ScInGa<sub>2</sub>Al<sub>4</sub>O<sub>12</sub> (space group P1) was studied in PBEsol, where its formation energy referenced to the Cm phases of InGaAl<sub>2</sub>O<sub>6</sub> and ScGaAl<sub>2</sub>O<sub>6</sub> equals 2.002 meV atom⁻¹.